compound & symmetry & system & functional & remark & result \\
\hline
amorphous SiC:H dielectric whose H atomic fraction is 42% (represented by Si$_{40}$C$_{44}$H$_{60}$) & - & reaction Si-CH3 + H2S → Si-SH + CH4 of one molecule with one Si-CH3 bond, a single bond of length 1.85 Å selected for low TS energy, target Si bound to 4 C, departing C bound to 3 H plus 1 Si at 105°, 111° and 116° from the bond & PBE0-D3(BJ) on r2SCAN+rVV10 geometries & not checked against measurements; the glass is a bond-switching model & pre-reaction complex (PRC) formation energy from the free gas molecule and the empty glass host -0.10 eV \\
Al(CH3CH(CH2)CH3)3 adsorbed on Al-terminated RuAl(100) precovered with 6.2 CO per nm² & - & simulation cell of 1.61 nm² in the surface plane & r2SCAN+rVV10//rev-vdW-DF2 & the same calculation in rev-vdW-DF2 missed its lab check on clean surfaces; the layer rearranges into a higher form than its reference, and a lower one may exist; an adsorbed state may be short-lived & chemisorption or physisorption energy (negative if bound) -1.82 eV \\
4H-SiC & P63mc & Be on Si's site next to Cl on C's site, on the hexagonal site of C and the quasi-cubic site of Si, net spin 0 μB at charge +1 and 1 μB at charge 0, in a metastable form at charge +1 & r²SCAN & depends on the cell's size & mass-weighted structural difference ΔQ = (Σ m$_{i}$ ΔR_i²)^½ between charge states +1 and 0 1.46 amu^½ Å; maximum atomic displacement between charge states +1 and 0 0.25 Å \\
Al(111) (clean surface) & - & ordered monolayer of the phosphonic acid C18H39O3P (R-PO(OH)2 → RPO3* + H2, R = octadecyl) & BEEF-vdW on rev-vdW-DF2 geometries & this kind of calculation missed its lab check; at one density or more, the molecules pull a cation off the surface, and may etch it & packing density with the lowest energy per molecule among 3.63, 4.15 and 4.84 4.84 molecules/nm² \\
rutile SnO$_{2}$ & P4$_{2}$/mnm, no. 136 & substitutional In impurity at the Sn site, M$_{tot}$ = 1 μ_B at q = 0, M$_{tot}$ = 0 μ_B at q = -1 & DD-r2SCAN + one-dimensional multiphonon theory with HSE06 coupling & other routes probably dominate; such values missed their lab check badly, and real capture can be far faster & direct multiphonon electron capture cross-section at 300 K, charge state 0 4.3e-24 cm² \\
gaseous Mo(MeCp)(NO) & - & name: (methylcyclopentadienyl)(nitrosyl)molybdenum & binary-encounter-Bethe (BEB) theory on G0W0 levels//ωB97X-D3(BJ) & not checked against measurements; a ground state's spin is unsure & maximum total electron-impact ionization cross section 25.2 Å²; electron energy at the ionization cross section maximum 72 eV \\
(Bi, Li) co-doped BaTiO$_{3}$ perovskite (1 Bi and 1 Li on Ba sites per 8 f.u.) & - & space group P4mm, lowest-energy configuration sampled, fully relaxed at zero pressure & r2SCAN+rVV10 & not checked against measurements & average length of the bonds to titanium 1.932 Å; shortest Ti–ligand distance 1.769 Å; effective number of neighbours coordinating titanium 5; maximum Ti displacement from the ideal position 0.26 Å; maximum O displacement from the ideal position 0.09 Å \\
gas-phase protolysis Ni(CH2CHCH2)Cp + CH3CH(CH3)OH → Ni(CH3CH(CH3)O)Cp + CH3CHCH2 & - & - & r2SCAN-D4//ωB97X-D3(BJ) & the same calculation in ωB97M-V missed its lab check on activation energies & enthalpy of activation at 298 K (triplet pathway, from separated reactants) 72.0 kJ/mol \\
Mo & Im-3m, no. 229 & random substitution of molybdenum by ruthenium, 12.0 defects per 100 lattice sites, static lattice, directionally averaged & r2SCAN + Kubo-Greenwood on PBEsol geometries & - & residual resistivity ρ$_{0}$ 25.5 uOhm cm; ρ$_{res}$/c (c = defect concentration) 2.1 μΩ cm per % of sites \\
Ru & P63/mmc & ordered alloy with Mg on 1 of 16 Ru sites, neutral Ru15Mg cell of symmetry P-6m2, in tension along [0001], other stresses relaxed & r²SCAN & not checked against measurements; run without spin, though a magnetic state lies lower at the highest stress; earlier instabilities weren't tested; the pure host has one before its peak & tensile σ$_{ideal}$ (first true-stress peak) 30.9 GPa; engineering tensile strain at peak stress 15 %; Δσ$_{ideal}$/σ$_{ideal}$(pure host) -32.0 % \\
HfO$_{2}$ & Pca2$_{1}$, no. 29 & substitutional Si impurity at the Hf site adjacent to a vacancy on the O sublattice, charge 0, at a 3-fold site of O, C1 symmetry, atom: the defect's Si, with 3 O as neighbours & r²SCAN & - & single-atom spring constant k$_{max}$ along the stiffest direction with all other atoms clamped 21.1 eV/Å²; middle eigenvalue of the on-site force-constant matrix with all other atoms held fixed 15.5 eV/Å²; smallest eigenvalue of the on-site force-constant matrix with all other atoms held fixed 9.57 eV/Å² \\
a-In-Zn-O (cation ratio In:Zn = 1:1) & - & O atom (bonded to 3 In and 1 Zn; 2.43 Å from the defect) at an O vacancy with one H 4.2 Å away (charge +1; as H on metal; the missing O was bonded to 3 In and 1 Zn; the metals nearest to the vacant site are In at 2.0 Å, In at 2.3 Å, In at 2.5 Å, Zn at 2.6 Å and Zn at 2.6 Å) & r²SCAN & such values missed their lab check; a learned potential made the glass & ¹⁷O quadrupolar coupling constant C_Q -2.64 MHz; η$_{Q}$ 0.67 \\
paraguanajuatite (Bi$_{2}$Se$_{3}$) & - & substitutional Si impurity at the Bi site, chemical potentials referenced to the elemental phases & r2SCAN+rVV10 with HSE06 band edges & not checked against measurements & energy of defect formation with the Fermi level at the gap centre 0.65 eV; defect charge state q (E$_{F}$ at midgap) 1 e \\
Ta(110) (clean surface) & - & ordered monolayer of the phosphonic acid C18H39O3P (R-PO(OH)2 → RPO3* + H2, R = octadecyl), 4.35 molecules/nm², 1 per cell & BEEF-vdW on rev-vdW-DF2 geometries & this kind of calculation missed its lab check; such changes were mostly too negative & work function change upon coating -2.04 eV \\
a-In-Ga-O (cation ratio In:Ga = 1:5) & - & O atom (bonded to 1 In and 2 Ga; 3.18 Å from the defect) at interstitial H (charge -1; as H on metal; nearest metals Ga at 1.6 Å, Ga at 2.3 Å, Ga at 2.4 Å, Ga at 2.8 Å and Ga at 3.0 Å) & LAK on r2SCAN geometries & such values missed their lab check; a learned potential made the glass; usually not the lowest form at this charge & ¹⁷O quadrupolar coupling constant C_Q 4.27 MHz \\
GaN & - & substitutional Mn impurity at the Ga site adjacent to a substitutional Zn impurity at the Ga site, charge 0, spin 3/2, about Cs symmetry, nucleus: Ga with 4 N at 1.94 to 1.98 Å, 3.18 Å from the atom with the most spin, mean of 2 alike & PBEsol on HSE06 geometries & the isotropic part lacks core polarization & ⁶⁹Ga isotropic hyperfine coupling 14.2 MHz; b(⁶⁹Ga) (axial hf term, A∥ = a + 2b) 0.97 MHz \\
gaseous MoCp2F & - & name: bis(cyclopentadienyl)fluoromolybdenum & binary-encounter-Bethe (BEB) theory on G0W0 levels//ωB97X-D3(BJ) & not checked against measurements & total EI cross section (8 eV) 0.729 Å²; total EI cross section (10 eV) 1.83 Å²; total EI cross section (12 eV) 3.61 Å²; total EI cross section (15 eV) 7.06 Å²; total EI cross section (20 eV) 13.6 Å²; total EI cross section (30 eV) 22.9 Å² \\
F-43m SiGe host with selenium incorporated at 1.56% of the germanium lattice positions (3.7×10²⁰ cm⁻³) & - & neutral dopants arranged periodically in an ordered alloy, fixed undoped r2SCAN cell, without spin-orbit interaction & LAK on r2SCAN geometries & not checked against measurements; its carriers are neither clearly free nor bound & L-valley energy relative to the conduction band minimum in the undoped host 0.451 eV \\
gaseous ZrCp(OH)2 & - & name: (cyclopentadienyl)dihydroxozirconium & binary-encounter-Bethe (BEB) theory on G0W0 levels//ωB97X-D3(BJ) & not checked against measurements & total EI cross section (8 eV) 0.501 Å²; total EI cross section (10 eV) 1.23 Å²; total EI cross section (12 eV) 2.39 Å²; total EI cross section (15 eV) 4.93 Å²; total EI cross section (20 eV) 9.38 Å²; total EI cross section (30 eV) 15.6 Å² \\
splitting of chemisorbed HCN into adsorbed CH and a nitrogen adatom on Al-terminated Ni$_{2}$Al$_{3}$(10-11) & - & - & harmonic transition-state theory on optB88-vdW//rev-vdW-DF2 & the same calculation in rev-vdW-DF2 missed its lab check on barriers & lg(k$_{fwd}$/s⁻¹) at 200 °C -0.5; lg(k$_{fwd}$/s⁻¹) at 300 °C 1.9; lg(k$_{fwd}$/s⁻¹) at 400 °C 3.6; log10 of the backward rate constant in site⁻¹ s⁻¹ at 300 °C and unit coverages -15.7; log10 of the reactive sticking coefficient at 300 °C 0.0 \\
gaseous ZrCl2 & - & name: zirconium dichloride & G0W0@ωB97X-D3(BJ)//ωB97X-D3(BJ) & not checked against measurements & binding energy of occupied level 1 counted down from the HOMO, degenerate levels counted once 7.6 eV; binding energy of occupied level 2 counted down from the HOMO, degenerate levels counted once 8.0 eV; binding energy of occupied level 3 counted down from the HOMO, degenerate levels counted once 11.9 eV; binding energy of occupied level 4 counted down from the HOMO, degenerate levels counted once 12.2 eV; binding energy of occupied level 5 counted down from the HOMO, degenerate levels counted once 12.4 eV; binding energy of occupied level 6 counted down from the HOMO, degenerate levels counted once 13.3 eV \\
CH$_{2}$ adsorbed on the Ir(111) surface with 1.9 preadsorbed Cp ligands per nm² & - & simulation cell of 1.61 nm² in the surface plane & rev-vdW-DF2 & this method missed its lab check on clean surfaces; an adsorbed state may be short-lived; the layer has a lower arrangement that the search missed & formation energy w.r.t. CH$_{4}$(g) + H$_{2}$(g) 0.73 eV \\
gas-phase dissociative ionization e⁻ + Ru(vtms)(CO)4 → Ru(CO)4 + SiMe3(vinyl)⁺ + 2 e⁻ & - & vtms: vinyltrimethylsilane & B2GP-PLYP-D3(BJ)//ωB97X-D3(BJ) & not checked against measurements & minimum energy thermochemically required for the reaction at 0 K 10.53 eV \\
(001)Ge/Al$_{2}$O$_{3}$ structure & - & added F atom (bonded to 1 Al at 1.92 Å and 1 Ge at 2.02 Å with an angle of 126°; 0.4 Å into the amorphous Al2O3 from the interface) at a Ge dangling bond (backed by three Ge) with added F (charge 0; 0.1 Å into the amorphous Al2O3 from the interface) in a stack & HSE06 ΔSCF & atoms' shifts narrowly missed their lab check; one small model of the interface; includes a wider rearrangement of the stack & F 1s BE (vs. Ge VBM, calibrated to one measured peak) 683.98 eV \\